{"compound": "MgCN2", "space_group": "I-42d", "system": "(110) surface", "method": "r²SCAN+rVV10", "ionization potential [eV]": 5.92}
{"compound": "Cu₂BaO₂(100) surface", "space_group": "I4₁/amd", "method": "r²SCAN", "ionization potential [eV]": 3.41}